formula & space group & case & theory & remark & result \\
\hline
Li₂TaNbS₆ & R3 & - & DFT (PBE) & doubtful: the cell is unstable against strain in DFT & C11 81.63 GPa; C12 33.62 GPa; C13 29.96 GPa; C33 84.03 GPa; C44 -6.18 GPa \\
IrCoSi₂ & P2₁ & uniaxially strained by +2.4% along [001] & PET-OMAD-S (machine-learned potential) & - & atomic volume 12.0 Å³ per atom \\
HfSnS₂Se₂ & P3m1 & +3% isotropic strain within the (0001) plane & PBE+D3(BJ) & without LO-TO splitting & highest-frequency Γ mode without LO–TO splitting 308 cm-1 \\
GdYbAl₂O₆ & P3̄m1 & under 5 GPa & DFT (PBEsol) & 4f moments left out & net spin moment 0.70 μB per atom \\
Y₂ScInN₄ & P2/m & -1% isotropic strain within the (010) plane & DFT (PBEsol) & - & minimum optical phonon frequency ω_min at the Γ point (imaginary modes negative) 111.6 cm-1 \\
PbPS3 & P21/c & - & DFT (PBEsol) & - & hole effective mass m_h* harmonically averaged over directions 0.909 mₑ \\
VS₂ & - & ultrathin sheet, in-plane ε_xx = ε_yy = +1% & SevenNet-l3i5+D3(BJ) (machine-learned potential) & - & total energy per atom referenced to zero strain 2.312 meV atom⁻¹; mean in-plane stress (σ_xx + σ_yy)/2 (negative in compression) 1.280 N/m \\
ordered InP₀.₅As₀.₅ & P4̄m2 & - & DFT (PBEsol) & - & atomic volume 26.8 Å³ per atom \\
CuO & P4₂/mmc & +1.5% isotropic strain within the (001) plane & DFT (PBE) & - & minimum optical phonon frequency ω_min at the Γ point (imaginary modes negative) 176.5 cm-1 \\
Pt₂Ti₂GeSi₃ & Pm & - & PET-OMat-S (machine-learned potential) & - & atomic volume 15.8 Å³ per atom \\
ordered Hf₀.₅Zr₀.₅O₂ & I4₁/a & - & DFT (PBEsol) & doubtful: it includes the strain energy of another functional's geometry & E_form -3.58 eV atom⁻¹ \\
TaTiN₂ & Imm2 & +2% isotropic strain within the (010) plane & PET-OMat-S (machine-learned potential) & - & total energy per atom referenced to zero strain 16.63 meV atom⁻¹; mean in-plane stress (negative in compression) 12.47 GPa \\
SbFeNi₂O₆ & R3 & -2% isotropic strain within the (0001) plane & DFT (PBE) & - & ε_⊥ (normal to the (0001) plane) 2.118 % \\
SnGeSb₂Te₅ & Cm & +1% isotropic strain within the (010) plane & DFT (LDA) & - & total energy per atom referenced to zero strain 1.624 meV atom⁻¹; mean in-plane stress (negative in compression) 0.821 GPa \\
YLuO₃ & P3m1 & -1% isotropic strain within the (0001) plane & DFT (PBE) & - & hole effective mass m_h* harmonically averaged over directions 0.897 mₑ; total energy per atom referenced to zero strain 2.578 meV atom⁻¹; mean in-plane stress (negative in compression) -2.903 GPa \\
NaNiNbO₄ & P4₃22 & - & PBE+U & - & lattice parameter a 6.343 Å; c-axis lattice parameter 8.732 Å \\
MnCoNi₂ & Pmmm & -2.4% isotropic strain within the (001) plane & DFT (r2SCAN) & not the ground state & net spin moment 1.67 μB per atom \\
KYS₂ & R3̄m & - & DFT (PBEsol) & - & total (electronic + ionic) dielectric constant 11.9 \\
Cs3IBr2 & P-6m2 & - & PBEsol+D3(BJ) & - & Debye temperature from elastic wave velocities 98.52 K \\
TiMo3N4 & P-3m1 & +2% biaxial strain in the (0001) plane & SevenNet-l3i5 (machine-learned potential) & - & total energy per atom referenced to zero strain 11.60 meV atom⁻¹; mean in-plane stress (negative in compression) 9.205 GPa \\
SnCdSe₂ & P4/mmm & - & DFT (PBE) & - & atomic volume 25.6 Å³ per atom \\
Ge2O3H2 & R-3 & +2.25% shear strain between [11-20] and [1-100] & r²SCAN+D3(BJ) & - & effective mass of electrons 0.88 mₑ \\
WRuIrCo & Pmmm & -1.5% uniaxial strain along [100] & MACE-MPA-0 (machine-learned potential) & - & minimum optical phonon frequency ω_min at the Γ point (imaginary modes negative) 114.4 cm-1 \\
InSc2GaN4 & I-4m2 & - & rSCAN & - & atomic volume 11.3 Å³ per atom \\
WTe₂ & - & ultrathin sheet, in-plane ε_xx = ε_yy = +0.5% & DFT (PBEsol) & - & minimum optical phonon frequency ω_min at the Γ point (imaginary modes negative) 122.0 cm-1 \\
ordered Ge₀.₅Si₀.₅O₂ & F4̄3m & under 5 GPa & rigid-ion Morse (force field) & - & atomic volume 18.2 Å³ per atom \\
VO2 & I4/m & spins alternating (001) planes & DFT (PBE) & doubtful: the average over energy may be far from the value at the Fermi level itself, and can even change the other way & mean density of states in a window of roughly ±0.4 eV centred on E_F 0.612 states/eV per atom \\
PbWO₅ & Pc & lattice fixed to that of SnWO₅ & DFT (PBE) & - & effective mass of electrons 0.49 mₑ \\
TiBrCl & P4/nmm & - & SevenNet-l3i5 (machine-learned potential) & - & E_form -0.90 eV atom⁻¹ \\
V₇HgO₁₂ & C2/m & - & PBE+U & - & E_form -2.18 eV atom⁻¹ \\
In₂GaAlSe₆ & P6̄m2 & - & DFT (LDA) & - & minimum optical phonon frequency ω_min at the Γ point (imaginary modes negative) -124.8 cm-1 \\
Na₂OsBr₆ & Fm3̄m & - & DFT (PBEsol) & without LO-TO splitting & highest-frequency Γ mode without LO–TO splitting 232 cm-1 \\